Calculated properties

Crystal, Space group, Case, Theory, Result
Ba3MgO4, Pm-3m, -, DFT-r2SCAN, mass per unit volume 5.414 g/cm³; mean NN distance 2.677 Å; lattice parameter a 5.354 Å; average bond length from Mg to its 6 closest atoms 2.677 Å; average bond length from Ba to its 6 closest atoms 2.677 Å
Lu4Ir2AgAuC2, I4/mmm, +2.25% shear strain between [100] and [001], DFT-r2SCAN, mean NN distance 2.351 Å; shortest Ag–neighbor distance in the first coordination shell 3.068 Å; longest Ag bond length in the first coordination shell 3.429 Å